Computed values

* Sn6SiO8 [I-4m2], Fe substituting for Sn, 1 in 12: DFT-HSE06 cell length a 7.341 Å, lattice parameter c 10.15 Å, average distance from the dopant site to its 2 nearest neighbors 1.902 Å, volumetric strain based on volume per atom -2.176 %
* Ta$_{2}$PtS$_{4}$Se$_{2}$ [C2/m, monoclinic], two-dimensional crystal, 1 layer: DFT (LDA) (remark: doubtful: it includes the strain energy of another functional's geometry) formation energy per atom -0.87 eV per atom
* In$_{5}$Nb$_{2}$ [P4/mbm, tetragonal]: r2SCAN+D3(BJ) D(E) averaged from about 0.4 eV below to about 0.4 eV above E$_{F}$ 0.404 states/eV per atom
* SnCu$_{2}$Sc$_{2}$ [Cmmm, orthorhombic], (110) surface plane, 15.8 Å film: HISS D(E) averaged from about 0.2 eV below to about 0.2 eV above E$_{F}$ 0.527 states/eV per atom
* Zn$_{3}$HgCd$_{2}$S$_{6}$ [Pm, monoclinic], neutral Cd-on-Zn antisite defect (Cd$_{Zn}$) (site 1 of 3), 24-atom cell, from the pure elements: r2SCAN+rVV10+SOC (remark: doubtful: it includes the strain energy of another functional's geometry) formation enthalpy 0.39 eV
* CrBaO$_{4}$ [Cmcm, orthorhombic], (001) surface plane, 15.9 Å film: DFT-HSE06 theoretical electronic band gap 3.97 eV [lab value: bulk CrBaO4 (Pnma): band gap = 2.6 eV]
* MnSrBa$_{2}$S$_{6}$ [Fm$\bar{3}$m, cubic]: OFR2 magnetic moment 0.35 Bohr magnetons per atom
* AlV$_{8}$Nb$_{3}$ [P3m1, trigonal], neutral Al-on-Nb antisite defect (Al$_{Nb}$) (next to 1 Al, 3 Nb and 12 V), 36-atom cell: r2SCAN+SOC D(E) averaged from about 0.4 eV below to about 0.4 eV above E$_{F}$ 1.134 states/eV per atom
* MoFe$_{2}$ [P6$_{3}$/mmc, hexagonal]: HSEsol D(E) averaged from about 0.4 eV below to about 0.4 eV above E$_{F}$ 0.428 states/eV per atom, degree of spin polarisation around E$_{F}$ 12.67 %, maximum atom-resolved spin moment 2.929 Bohr magnetons
* MgY3Cu8 [Cm], Au substituting for Cu (site 3 of 4), 1 in 24: DFT-PBEsol substitution energy E$_{sub}$ -0.87 eV
* TaCoGe [P-43m]: optPBE-vdW (remark: doubtful: it includes the strain energy of another functional's geometry) formation energy per atom -0.10 eV per atom
* GaCs$_{6}$BAs$_{4}$ [C2, monoclinic]: r2SCAN+D3(BJ) (remark: doubtful: it includes the strain energy of another functional's geometry) formation energy per atom -0.55 eV per atom
* Ga6Te4SeS [Cm]: HSE06+D3(BJ) theoretical electronic band gap 1.67 eV
* Ag$_{3}$Ca$_{3}$AsP$_{2}$ [P$\bar{6}$, hexagonal]: DFT (LDA) shear modulus (VRH average) 49.15 GPa, VRH-averaged elastic modulus E 123.1 GPa, highest Gamma-point phonon wavenumber of the calculated cell 272.6 1/cm, excess enthalpy over a mechanical mixture of P$\bar{6}$2m CaAgAs and P$\bar{6}$2m CaAgP 2.671 meV/atom, Hill-averaged Poisson ratio 0.252, longitudinal sound speed in the polycrystalline material 5.139 km/s
* NiIrV$_{6}$ [Pm$\bar{3}$, cubic], Cu-for-Ir substitution (Cu$_{Ir}$), 1 in 4: DFT-PBEsol D(E) averaged from about 0.4 eV below to about 0.4 eV above E$_{F}$ 1.115 states/eV per atom
* AgSc$_{3}$Mg$_{2}$ [P4/mmm, tetragonal], Li-for-Ag substitution (Li$_{Ag}$), 25% Li: optB88-vdW D(E) averaged from about 0.4 eV below to about 0.4 eV above E$_{F}$ 1.121 states/eV per atom